Computed values

According to rev-vdW-DF2, S(ads) on the Rh (110) facet (1.6 S/nm², most stable site) has a vibrational frequency of S in the fixed host (lowest of three modes) of 88 cm⁻¹, a vibrational frequency of S in the fixed host (middle of three modes) of 136 cm⁻¹ and a vibrational frequency of S in the fixed host (highest of three modes) of 284 cm⁻¹.